LDA run on beryllium zinc magnesium sulfide BeZnMg₆S₈ (space group Amm2, No. 38) (remark: doubtful: it includes the strain energy of another functional's geometry) finished: formation energy referenced to the I-42m phases of BeMg₃S₄ and ZnMg₃S₄ = 3.678 meV atom⁻¹